Y2NbMnSi2 (space group #115)
functional: r2SCAN meta-GGA
magnetisation: 0.33 T
spin polarisation at Fermi level: 19 %

BaSr2In (space group Immm)
functional: r2SCAN meta-GGA
magnetisation: 0.047 T
spin polarisation at Fermi level: 36 %

Fe3Co (space group #65)
functional: r2SCAN meta-GGA
magnetisation: 2.50 T
spin polarisation at Fermi level: -39 %
lab value: Fe3Co (phase not stated): saturation magnetisation = 2.504 T (298 K)

ScMn4B4 (space group #86)
functional: r2SCAN meta-GGA
magnetisation: 0.63 T
spin polarisation at Fermi level: -84 %

RbBaNpO4 (space group I4mm)
functional: r2SCAN meta-GGA
magnetisation: 0.18 T

Sc6RuGe2 (space group #189)
functional: r2SCAN meta-GGA
magnetisation: 0.050 T
spin polarisation at Fermi level: 59 %

Mn2RhPt5 (space group #55)
functional: r2SCAN meta-GGA
magnetisation: 0.86 T
spin polarisation at Fermi level: 19 %

Ba2Bi2CuZnF14 (space group #15)
functional: r2SCAN+U
magnetisation: 0.038 T

KSrMoCl6 (space group #163)
functional: r2SCAN+U+rVV10
magnetisation: 0.13 T

V6MnRu5 (space group #71)
functional: r2SCAN meta-GGA
magnetisation: 0.27 T
spin polarisation at Fermi level: 51 %

La5Rh2Ag (space group #140)
functional: r2SCAN meta-GGA
magnetisation: 0.055 T
spin polarisation at Fermi level: 8 %

CsK2CrF6 (space group P21/c)
functional: r2SCAN+U
magnetisation: 0.19 T

Y3GeO7 (space group #20)
functional: r2SCAN meta-GGA
magnetisation: 0.084 T

NpC (neptunium monocarbide) (space group #166)
functional: r2SCAN meta-GGA
magnetisation: 1.10 T
spin polarisation at Fermi level: 46 %
lab value: NpC (Fm-3m): saturation moment per atom = 0.7 μB

Ti2Co6C (space group Fm-3m)
functional: r2SCAN meta-GGA
magnetisation: 0.25 T
spin polarisation at Fermi level: -86 %

Fe14CoGe (space group Cmmm)
functional: r2SCAN meta-GGA
magnetisation: 2.39 T
spin polarisation at Fermi level: -39 %

Ag2Ir2O7 (space group #227)
functional: r2SCAN meta-GGA
magnetisation: 0.074 T
spin polarisation at Fermi level: 19 %

Mg2CoV2O8 (space group Cmce)
functional: r2SCAN+U
magnetisation: 0.24 T

LiV(SO4)2 (space group P1)
functional: r2SCAN+U
magnetisation: 0.16 T

CrCo2ZnC (space group #123)
functional: r2SCAN meta-GGA
magnetisation: 0.95 T
spin polarisation at Fermi level: -46 %

Li2NpSnCl8 (space group #2)
functional: r2SCAN+rVV10
magnetisation: 0.11 T

Ti3NiPt2GaAl2 (space group #38)
functional: r2SCAN meta-GGA
magnetisation: 0.038 T
spin polarisation at Fermi level: 50 %

Cs2KNbBr6 (space group C2/m)
functional: r2SCAN+rVV10
magnetisation: 0.064 T

GaUCl5 (space group #15)
functional: r2SCAN+U
magnetisation: 0.099 T

Co2PdRhSe6 (space group #146)
functional: r2SCAN meta-GGA
magnetisation: 0.068 T
spin polarisation at Fermi level: 71 %

Mg2(O2)F5 (space group #65)
functional: r2SCAN meta-GGA
magnetisation: 0.12 T

SrCo4Al8 (space group #139)
functional: r2SCAN meta-GGA
magnetisation: 0.27 T
spin polarisation at Fermi level: -37 %

Mn5GaSe8 (space group F-43m)
functional: r2SCAN meta-GGA
magnetisation: 0.45 T
spin polarisation at Fermi level: 98 %

ThNi (space group #62)
functional: r2SCAN meta-GGA
magnetisation: 0.033 T
spin polarisation at Fermi level: -9 %

Cs2CeCu3F12 (space group #166)
functional: r2SCAN meta-GGA
magnetisation: 0.038 T

C16H12CoN6S2 (space group #15)
functional: r2SCAN+rVV10
magnetisation: 0.085 T

cryolite-type sodium hexafluorochromate(III)
functional: r2SCAN+U
magnetisation: 0.29 T